Within PET-OMat-S+D3(BJ) (machine-learned potential), CuPt-ordered GaP0.5As0.5 (remark: without LO-TO splitting) is found to have a maximum zone-center phonon frequency (no LO-TO splitting) of 352 cm^-1.
Within PET-MAD-S 1.6 (machine-learned potential), ordered Sn0.5GeSi1.5N4 (#6) ((010) in-plane biaxial strain of -1.2%) is found to have an atomic volume of 11.7 Å3/atom.